Computed values

Within DFT (r2SCAN), Au1 Ge3 Sr3 (C2/m) is found to have a volume of 27.2 Å³/atom. Ag5 Sn1 Zn2 (Immm) was studied in DFT (r2SCAN), where its unscreened plasma energy of free electrons equals 7.30 eV, its least unscreened plasma energy over polarisations equals 6.74 eV, its lowest plasmon equals 8.45 eV, its plasmonic quality −ε1/ε2 at 633 nm equals 1.3, its sunlight absorbed by an opaque piece equals 19 % and its daylight through a 10 nm film equals 24 %. Ca1 Cu1 Ho1 S1 Se2 (Cmcm) was studied in r2SCAN shifted to the HSE06 gap, where its refractive index at 589 nm (along a) equals 2.84, its refractive index at 589 nm (along b) equals 2.80 and its refractive index at 589 nm (along c) equals 2.79. Ba1 Cu1 Zn3 (Cmcm) was studied in DFT (r2SCAN), where its resistivity times mean free path along worst axis equals 15.2 ×10⁻¹⁶ Ω m². Within r2SCAN+rVV10, WOTe7Br5 (Pcca) is found to have a field gradient Vzz (W) of -16.2 ×10²¹ V/m², a field gradient's asymmetry (W) of 0.33, a field gradient Vzz (O) of 0.72 ×10²¹ V/m², a field gradient's asymmetry (O) of 0.80, a quadrupole coupling size (O) of 0.444 MHz and a highest NQR line (O) of 0.121 MHz. Cr1 S2 Tl1 (R3m) was studied in DFT (r2SCAN), where its magnetisation equals 0.42 T. Experimentally, Cr1 S2 Tl1 (phase not stated) has a saturation moment per atom of 0.497 μB (powder, 3 K). Within DFT (r2SCAN), ScPd9In2 (P4/mmm) is found to have an elastic constant (C11) of 192 GPa, an elastic constant (C12) of 144 GPa, an elastic constant (C13) of 144 GPa, an elastic constant (C33) of 189 GPa, an elastic constant (C44) of 77.2 GPa and an elastic constant (C66) of 75.6 GPa. C₁₁H₁₂F₆ (P1̄) was studied in r2SCAN+rVV10, where its nearest neighbours (C–H) equals 1.08 Å, its nearest neighbours (C–C) equals 1.35 Å and its nearest neighbours (C–F) equals 1.35 Å. Within r2SCAN+rVV10, Ba3 O1 S2 (P3̄m1) is found to have a shear modulus of 24.8 GPa, a Young's modulus of 64.3 GPa, a Poisson ratio of 0.30, a density of 4.83 g/cm³, a hydrostatic bulk modulus of 53.0 GPa and a universal anisotropy index of 0.64. Within DFT (r2SCAN), Al10 Fe2 Mg1 (Cmcm) is found to have a largest spin moment within a sphere of 1.16 μB and a best other order less best altermagnet of -8.9 meV per magnetic atom. Hf1 Pd1 Pt1 (I4mm) was studied in DFT (r2SCAN), where its states at Fermi level with spin-orbit coupling equals 0.54 per eV per atom. Mn3Pd2Pt3 (Cmmm) was studied in DFT (r2SCAN), where its states at the Fermi level per eV per atom of its element (Mn 3d) equals 0.17, its states at the Fermi level per eV per atom of its element (Pd 4d) equals 0.40 and its states at the Fermi level per eV per atom of its element (Pt 5d) equals 0.53.